Computed values

monoclinic Au5Sb (#12) by r²SCAN → absorption cross section per unit volume of a small sphere in water from 400 to 700 nm 17 μm²/μm³, absorption cross section per unit volume of a small sphere in water from 700 to 1350 nm 3.1 μm²/μm³
tetragonal La2RhPd3Ge4 (#115) by r²SCAN → absorption cross section per unit volume of a small sphere in water from 400 to 700 nm 23 μm²/μm³, absorption cross section per unit volume of a small sphere in water from 700 to 1350 nm 6.4 μm²/μm³
ScCo2Ge2 (I4/mmm) by r²SCAN → absorption cross section per unit volume of a small sphere in water from 400 to 700 nm 14 μm²/μm³, absorption cross section per unit volume of a small sphere in water from 700 to 1350 nm 6.9 μm²/μm³
Heusler Li2CaSn by r²SCAN → absorption cross section per unit volume of a small sphere in water from 400 to 700 nm 8.7 μm²/μm³, absorption cross section per unit volume of a small sphere in water from 700 to 1350 nm 3.0 μm²/μm³
NbWMo3 (C2/m) by r²SCAN → absorption cross section per unit volume of a small sphere in water from 400 to 700 nm 10 μm²/μm³, absorption cross section per unit volume of a small sphere in water from 700 to 1350 nm 4.0 μm²/μm³
tetragonal BaMgAgSb2 (#119) by r2SCAN+rVV10 → absorption cross section per unit volume of a small sphere in water from 400 to 700 nm 10 μm²/μm³, absorption cross section per unit volume of a small sphere in water from 700 to 1350 nm 6.5 μm²/μm³
tetragonal CaRhPtGe2 (#119) by r²SCAN → absorption cross section per unit volume of a small sphere in water from 400 to 700 nm 20 μm²/μm³, absorption cross section per unit volume of a small sphere in water from 700 to 1350 nm 6.0 μm²/μm³
monoclinic V3MoRu (#12) by r²SCAN → absorption cross section per unit volume of a small sphere in water from 400 to 700 nm 8.0 μm²/μm³, absorption cross section per unit volume of a small sphere in water from 700 to 1350 nm 3.3 μm²/μm³
Sr2Pd3Ga2 (C2/m) by r²SCAN → absorption cross section per unit volume of a small sphere in water from 400 to 700 nm 26 μm²/μm³, absorption cross section per unit volume of a small sphere in water from 700 to 1350 nm 6.6 μm²/μm³
orthorhombic Ba3Hg10In (#71) by r²SCAN → absorption cross section per unit volume of a small sphere in water from 400 to 700 nm 19 μm²/μm³, absorption cross section per unit volume of a small sphere in water from 700 to 1350 nm 4.6 μm²/μm³
HfVW (Imma) by r²SCAN → absorption cross section per unit volume of a small sphere in water from 400 to 700 nm 9.9 μm²/μm³, absorption cross section per unit volume of a small sphere in water from 700 to 1350 nm 4.1 μm²/μm³
orthorhombic Sr2PdPtIn4 (#38) by r²SCAN → absorption cross section per unit volume of a small sphere in water from 400 to 700 nm 19 μm²/μm³, absorption cross section per unit volume of a small sphere in water from 700 to 1350 nm 6.1 μm²/μm³
orthorhombic LaMg5Rh2 (#71) by r²SCAN → absorption cross section per unit volume of a small sphere in water from 400 to 700 nm 23 μm²/μm³, absorption cross section per unit volume of a small sphere in water from 700 to 1350 nm 4.0 μm²/μm³
monoclinic TaNb (#11) by r²SCAN → absorption cross section per unit volume of a small sphere in water from 400 to 700 nm 16 μm²/μm³, absorption cross section per unit volume of a small sphere in water from 700 to 1350 nm 4.1 μm²/μm³
BaMgIrGa2 (P4/mmm) by r²SCAN → absorption cross section per unit volume of a small sphere in water from 400 to 700 nm 11 μm²/μm³, absorption cross section per unit volume of a small sphere in water from 700 to 1350 nm 4.1 μm²/μm³
SrAuZn (Pnma) by r²SCAN → absorption cross section per unit volume of a small sphere in water from 400 to 700 nm 21 μm²/μm³, absorption cross section per unit volume of a small sphere in water from 700 to 1350 nm 7.7 μm²/μm³
orthorhombic YbNiC2 (#38) by r²SCAN → absorption cross section per unit volume of a small sphere in water from 400 to 700 nm 15 μm²/μm³, absorption cross section per unit volume of a small sphere in water from 700 to 1350 nm 7.2 μm²/μm³
tetragonal Ca3ZnGa2 (#123) by r²SCAN → absorption cross section per unit volume of a small sphere in water from 400 to 700 nm 28 μm²/μm³, absorption cross section per unit volume of a small sphere in water from 700 to 1350 nm 5.2 μm²/μm³
Mg8In2Bi (C2/m) by r²SCAN → absorption cross section per unit volume of a small sphere in water from 400 to 700 nm 7.9 μm²/μm³, absorption cross section per unit volume of a small sphere in water from 700 to 1350 nm 2.1 μm²/μm³
orthorhombic zinc telluride (#63) by r2SCAN+rVV10 → absorption cross section per unit volume of a small sphere in water from 400 to 700 nm 5.4 μm²/μm³, absorption cross section per unit volume of a small sphere in water from 700 to 1350 nm 7.4 μm²/μm³
orthorhombic Au2Zn3 (#63) by r²SCAN → absorption cross section per unit volume of a small sphere in water from 400 to 700 nm 14 μm²/μm³, absorption cross section per unit volume of a small sphere in water from 700 to 1350 nm 2.6 μm²/μm³
rhombohedral AgIn3 (#166) by r²SCAN → absorption cross section per unit volume of a small sphere in water from 400 to 700 nm 5.6 μm²/μm³, absorption cross section per unit volume of a small sphere in water from 700 to 1350 nm 1.6 μm²/μm³
monoclinic Hf2ZnGe (#11) by r²SCAN → absorption cross section per unit volume of a small sphere in water from 400 to 700 nm 15 μm²/μm³, absorption cross section per unit volume of a small sphere in water from 700 to 1350 nm 7.7 μm²/μm³
HfNiZn11 (C2/m) by r²SCAN → absorption cross section per unit volume of a small sphere in water from 400 to 700 nm 12 μm²/μm³, absorption cross section per unit volume of a small sphere in water from 700 to 1350 nm 5.0 μm²/μm³